formula	space group	theory	remark	result
Ca3Ir3Ge8	C2/m	r2SCAN	-	Ca 3d PDOS at EF (states/eV/Ca atom) 0.16; Ir 5d PDOS at EF (states/eV/Ir atom) 0.31; Ge 4s PDOS at EF (states/eV/Ge atom) 0.056; Ge 4p PDOS at EF (states/eV/Ge atom) 0.22
La2AlSi2	Pbam	r2SCAN	-	400–700 nm absorption cross section per volume of a sphere in water in the small-particle limit 14 μm²/μm³; 700–1350 nm absorption cross section per volume of a sphere in water in the small-particle limit 4.6 μm²/μm³
Sc4AuGa12	Im-3m	r2SCAN	-	formation energy per atom -0.48 eV atom⁻¹
SrPt2Zn5	Immm	r2SCAN	-	density of states at the Fermi energy 0.42 per eV per atom
TlPb2PuCl8	Pmmm	r2SCAN+rVV10	-	calculated smallest valence-to-conduction band separation at the same k-point 0.96 eV; calculated Eg (with SOC) 0.80 eV
Zr2TiNi2Pd2As4	Pm	r2SCAN	-	Pd 4d orbital occupancy per atom 9.2; Pd 4d-band center vs. EF (occupied states) -3.66 eV; As 4s orbital occupancy per atom 1.6; As 4s-band center vs. EF (occupied states) -12.18 eV; As 4p orbital occupancy per atom 3.8; As 4p-band center vs. EF (occupied states) -4.29 eV
FeAuSb4	P2/m	r2SCAN	-	net magnetic moment μ 0.00 Bohr magnetons per atom
Cs3K2ScF9	P-3m1	r2SCAN	-	EFG Vzz (K) -0.85 ×10²¹ V/m²; K quadrupolar asymmetry parameter ηQ 0.00; K quadrupolar coupling constant CQ (absolute value) 1.24 MHz; maximum potassium nuclear quadrupole resonance (NQR) frequency 0.618 MHz; EFG Vzz (Sc) -0.02 ×10²¹ V/m²
Hf3Zr3FeTe2	P-62m	r2SCAN	-	calculated energy band gap 0.00 eV
Cs2BaNp2S7	I4/mmm	r2SCAN+rVV10	-	Ba quadrupolar coupling constant CQ (absolute value) 9.74 MHz; maximum barium nuclear quadrupole resonance (NQR) frequency 4.91 MHz
V6WRu5	Cmmm	r2SCAN	metallic, and in good metals electrons carry most of the heat	K/G 2.22; longitudinal wave velocity 6.35 km s⁻¹; transverse acoustic velocity 3.37 km s⁻¹; average speed of sound 3.77 km s⁻¹; Debye temperature (ΘD) 470 K; minimal lattice thermal conductivity (k_min) 1.3 W/(m·K)
Ag3Au12Al	P4/mmm	r2SCAN	-	formation energy per atom -0.09 eV atom⁻¹
Tl3ZrF7	R3m	r2SCAN	-	formation energy per atom -2.92 eV atom⁻¹
SrFe(SeO4)2	P-1	HSE06	-	calculated energy band gap 2.71 eV
Rh3IrPt4	I4/mmm	r2SCAN	-	average QTAIM charge of Rh 0.19 e; average QTAIM charge of Ir 0.06 e; average QTAIM charge of Pt -0.16 e
Hf2TiNi2	P4/mbm	r2SCAN	-	color coordinate L* 79; a* -1; b* (CIELAB color) 8; CIELAB chroma C* 8
RbNaCaCl4	Imma	r2SCAN+rVV10	-	Rb 4p orbital occupancy per atom 6.0; Rb 4p-band center vs. VBM (occupied states) -8.35 eV; Cl 3p orbital occupancy per atom 5.8; Cl 3p-band center vs. VBM (occupied states) -0.90 eV
Ce2PdGa10	I4/mmm	r2SCAN	-	maximum local spin magnetic moment μ_spin within a sphere 1.03 μB
Ba2MnPuS5	Cmc2_1	r2SCAN+rVV10	-	net magnetic moment μ 0.00 Bohr magnetons per atom
MgMnNi4	F-43m	r2SCAN	-	net magnetic moment μ 1.01 Bohr magnetons per atom
Sc2Hf5Zr4	C2/m	r2SCAN	-	average volume per atom 23.0 Å3/atom
MgMoPd6	P4/mmm	r2SCAN	-	Mo quadrupolar coupling constant CQ (absolute value) 0.761 MHz; maximum molybdenum nuclear quadrupole resonance (NQR) frequency 0.228 MHz
Ti3Pt3Al2	P6_3/mcm	r2SCAN	-	formation energy per atom -0.97 eV atom⁻¹
Sr2Pt4ZnSi3	P-4m2	r2SCAN	-	width of the hyperbolic region 0.00 eV; ⟨ε2^inter⟩ (800–2500 nm) 39